We ran DFT-r2SCAN on the (112) surface of Tb3Rh7Si4 (space group C2/m) and found that its surface energy σ is 1.65 J/m².

We ran DFT-r2SCAN on the (10-1) surface of LiBaBO3 (space group P21/c) and found that its surface energy σ is 0.44 J/m².

We ran DFT-r2SCAN on the CoBe3 (110) surface (space group I4/mmm) and found that its surface energy σ is 2.88 J/m².

We ran DFT-r2SCAN on the (113) surface of FePd15Sn4 (space group P4/mmm) and found that its surface energy σ is 1.44 J/m².

We ran DFT-r2SCAN on the Ta4Fe4Si7 (301) surface (space group I4/mmm) and found that its surface energy σ is 2.29 J/m².

We ran DFT-r2SCAN on the Y3Ir4Ge13 (211) surface (space group Pm-3n) and found that its surface energy σ is 1.13 J/m².

When the HoVB4 (211) surface (space group Pbam) is calculated with DFT-r2SCAN, the surface energy σ is 2.53 J/m².

We ran DFT-r2SCAN on the Ti2NbAl5 (112) surface (space group I4/mmm) and found that its surface energy σ is 1.80 J/m².